SevenNet-l3i5 (machine-learned potential) predicts that rhombohedral V3W2C2N3 (R3m, rhombohedral) has a volume of 9.5 Å³/atom.

SevenNet-l3i5 (machine-learned potential) gives rhombohedral CsOsF6 (R-3m, rhombohedral) (-0.5% uniaxial strain along [1-100]) a volume of 19.1 Å³/atom.

r2SCAN gives orthorhombic TiMo2TaSi4 (Pmm2, orthorhombic) (+1.2% biaxial strain in the (100) plane) (remark: doubtful) a density of states within about 0.2 eV of the Fermi level of 0.404 states/eV per atom and an energy relative to the unstrained cell of 3.474 meV/atom.

PBEsol gives trigonal GaBN2 (P3m1, trigonal) (-2% biaxial strain in the (0001) plane) a lowest optical phonon at the zone centre (negative if imaginary) of 260.9 cm⁻¹, a mean electronic relative permittivity of 5.482, a long-wavelength refractive index (mean over directions) of 2.341 and a birefringence (extraordinary less ordinary index) of 0.137.

PET-OMAD-S (machine-learned potential) predicts that orthorhombic ZrTi2Pd5 (Imm2, orthorhombic) has a formation energy of -0.66 eV/atom.

r2SCAN gives trigonal Cu2CoAlO4 (P-3m1, trigonal) a density of 5.831 g/cm³, a mean distance to the nearest neighbour of 1.863 Å, a lattice constant a of 2.839 Å, a lattice constant c of 11.30 Å and a mean distance from the Co site to its 6 nearest neighbours of 1.908 Å.

MS1 gives LiFeF6 (R-3) a net magnetic moment of 0.38 μB/atom.

r2SCAN gives Mn2AlB2 MAB phase (Cmmm, orthorhombic) (+2.4% biaxial strain in the (100) plane) a net magnetic moment of 0.20 μB/atom.

r²SCAN+D3(BJ) predicts that PdV2Se6 (C2/m) has a density of states within about 0.2 eV of the Fermi level of 0.652 states/eV per atom.

PBE0-1/3+SOC predicts that C2HBr5 (Pnma) (at 1.5 GPa) has a calculated band gap of 5.45 eV.

optPBE-vdW predicts that PtCd8 (I4/mmm) has a volume of 21.3 Å³/atom.

HSE06 gives tetragonal MnCo3Ni12 (P4/mmm, tetragonal) a calculated band gap of 0.00 eV.

vdW-DF-cx predicts that orthorhombic Sn2PbCdSe4 (Cmmm, orthorhombic) has a bulk modulus of 59 GPa.

HSE06 predicts that monoclinic Ta3Zr2Fe2 (C2/m, monoclinic) (+2.4% biaxial strain in the (001) plane) has a volume of 17.7 Å³/atom.

PET-OMat-S (machine-learned potential) gives triclinic Cd2Si2PAs3 (P1, triclinic) (P1 order with 58% unlike pairs) a shear modulus (Hill average) of 24.82 GPa, a Young's modulus (Hill average) of 64.96 GPa, a highest zone-centre vibration of the computed cell of 449.3 cm⁻¹, an energy relative to the C2 order of 88.38 meV/atom, a Poisson's ratio (Hill average) of 0.309 and a longitudinal speed of sound in a polycrystal of 4.436 km/s.

B3PW91 gives tetragonal ZnTa2O6 (P42/mnm, tetragonal) (+1.5% biaxial strain in the (100) plane) a calculated smallest direct gap of 4.655 eV and a median energy of the optical transitions of 8.930 eV. When unstrained ZnTa2O6 (Pbcn) is measured, the band gap is 4.36 eV.

TM predicts that monoclinic TiMo4 (C2/m, monoclinic) has a density of states within about 0.2 eV of the Fermi level of 0.622 states/eV per atom.

MACE-MPA-0 (machine-learned potential) predicts that tetragonal Ru4CuAl5 (P4/mmm, tetragonal) has an elastic constant C44 of 101.0 GPa, a Poisson's ratio (Hill average) of 0.245, a longitudinal speed of sound in a polycrystal of 6.481 km/s, a transverse speed of sound in a polycrystal of 3.765 km/s and an elastic Debye temperature of 521.8 K.

rev-vdW-DF2 predicts that Ti2RhNiAg2Al2 (Fmm2) (remark: doubtful: it includes the strain energy of another functional's geometry) has an energy relative to the P-4m2 order of 54.02 meV/atom.

PBEsol gives orthorhombic Ti2NbCo4Ge4 (Immm, orthorhombic) (+1.5% biaxial strain in the (010) plane) a density of states within about 0.4 eV of the Fermi level of 0.781 states/eV per atom, an energy relative to the unstrained cell of 6.155 meV/atom and a mean in-plane stress, positive in tension of 4.782 GPa.

HSE06+D3 predicts that orthorhombic N3Cl (Cmc21, orthorhombic) has a mean electron effective mass of 1.62 m_e.

HSE06 predicts that rhombohedral Ba3Be3As2PH3 (R3, rhombohedral) (+2.4% biaxial strain in the (10-10) plane, other dimensions held) has a calculated smallest direct gap of 2.641 eV and a mean in-plane stress, positive in tension of 3.065 GPa.

r2SCAN gives trigonal TaCr3Al2C2 (P3m1, trigonal) a volume of 11.8 Å³/atom.

PBEsol gives orthorhombic Zn3Hg2S4Te (Imm2, orthorhombic) (-0.8% biaxial strain in the (001) plane) a density of states within about 0.2 eV of the Fermi level of 0.037 states/eV per atom, an energy relative to the unstrained cell of 0.680 meV/atom and a mean in-plane stress, positive in tension of -0.522 GPa.

PBEsol+U predicts that tetragonal Cs3ReO4 (I-42m, tetragonal) has a mean electron effective mass of 0.81 m_e.

r2SCAN gives orthorhombic Mo4Ge3Sn (Amm2, orthorhombic) (at 1 GPa) a density of states within about 0.2 eV of the Fermi level of 0.726 states/eV per atom.

SevenNet-l3i5 (machine-learned potential) gives ThRhAs (P-42m) a volume of 23.4 Å³/atom.

PBEsol predicts that cubic Zr4Cu3Ni5Sn4 (P-43m, cubic) has a bulk modulus of 154 GPa.

SevenNet-0 (machine-learned potential) predicts that tetragonal LaNiCuSi2 (P4/nmm, tetragonal) (+1% biaxial strain in the (001) plane) has a volume of 16.8 Å³/atom.

MACE-MPA-0 (machine-learned potential) predicts that orthorhombic TaWMo2Si2Ge6 (Imm2, orthorhombic) (remark: without LO-TO splitting) has a highest zone-center phonon frequency of 295 cm-1.

LDA predicts that rhombohedral ZnSnSe (R3m, rhombohedral) (on the lattice of HgSnSe) has a calculated smallest direct gap of 0.644 eV.

MACE-MPA-0 (machine-learned potential) predicts that tetragonal Mn2NiAl3 (P4/mmm, tetragonal) has an elastic constant C44 of 117.5 GPa, a Poisson's ratio (Hill average) of 0.270, a longitudinal speed of sound in a polycrystal of 6.668 km/s, a transverse speed of sound in a polycrystal of 3.741 km/s and an elastic Debye temperature of 528.1 K.